Calculated properties

At the optB86b-vdW level, ScAgSe2 (C2/m) (remark: doubtful: it includes the strain energy of another functional's geometry) shows an E − E(P3m1) of -4.82 meV per atom.

According to PBEsol, wurtzite magnesium sulphide (No. 186) (started as wurtzite) has an E − E(P3m1) of -7.05 meV per atom.

At the WC level, PbHgSe2 (No. 62) (remark: doubtful: it includes the strain energy of another functional's geometry) shows an E − E(P3m1) of -4.86 meV per atom.

At the SevenNet-l3i5 (machine-learned potential) level, copper(I) hexafluoroantimonate (No. 163) (remark: doubtful: it includes the strain energy of another functional's geometry) shows an E − E(P3m1) of -25.27 meV per atom.

According to WC, SiSn (No. 216) (remark: doubtful: it includes the strain energy of another functional's geometry) has an E − E(P3m1) of -7.99 meV per atom.

According to PET-OMat-S+D3(BJ) (machine-learned potential), 15R-zinc sulphide has an E − E(P3m1) of 1.47 meV per atom.